Calculated properties

PBE gives K2MnF6 (P63mc) a net spin moment of 0.0 Bohr magnetons per atom. r2SCAN gives Mn<sub>3</sub>PtGe (P2<sub>1</sub>3) a net spin moment of 2.4 Bohr magnetons per atom. PBE gives Eu<sub>2</sub>HfO<sub>4</sub> (P2<sub>1</sub>/c) a net spin moment of 2.0 Bohr magnetons per atom. r2SCAN predicts that Mg<sub>3</sub>FeH<sub>6</sub> (Cmcm) has a net spin moment of 0.0 Bohr magnetons per atom. r2SCAN predicts that LiV<sub>4</sub>C<sub>4</sub> (I4/m) has a net spin moment of 0.0 Bohr magnetons per atom. r2SCAN+rVV10 gives 3R-CuAlO<sub>2</sub> a net spin moment of 0.0 Bohr magnetons per atom. PBE gives BaMnNiAs2 (P4/nmm) a net spin moment of 0.0 Bohr magnetons per atom. r2SCAN gives La<sub>4</sub>Cr<sub>3</sub>Os<sub>3</sub>O<sub>18</sub> (Cm) a net spin moment of 0.0 Bohr magnetons per atom.